RPBE//rev-vdW-DF2 gives the surface reaction W(CH<sub>3</sub>)<sub>6</sub>_ad → W(CH<sub>2</sub>)(CH<sub>3</sub>)<sub>5</sub>_ad + H_ad on Si-terminated WSi<sub>2</sub>(112) (tetragonal phase) in the presence of 6.4 coadsorbed Cl per nm² (surface cell area 1.24 nm²) (remark: the surface itself rearranges; an adsorbed state may be short-lived; only a state on top of the layer, and a chemisorbed one may have been missed; the layer has a lower arrangement that the search missed; the layer rearranges into a higher form than its reference, and a lower one may exist; may include a further rebuilding of the surface; only an estimate, as no saddle converged; the reactant is unbound in this method, so this means little) a reaction barrier measured from the adsorbed reactant of 2.26 eV.